{"compound": "clean monoclinic HfO₂(001) surface", "system": "surface Hf atom (bonded to 5 O, and to 2 F of the adsorbate; 1.2 Å below the adsorbate-free surface's top heavy atom) beside reacted WF6 (split into F5OW (with O from the slab, on Hf) and F (on Hf)), at a coverage of 0.95/nm²", "method": "HSE06 ΔSCF on r2SCAN+rVV10 geometries", "remark": "its lab check passed, but had no case like this; the surface is metastable, as it has a lower form; its calibration, in a metal, may not carry over; other products may be lower; less sure for a transition metal in a compound", "Hf 4f7/2 BE (vs. E_vac of the adsorbate-free surface, one-point calibration to experiment) [eV]": 22.61}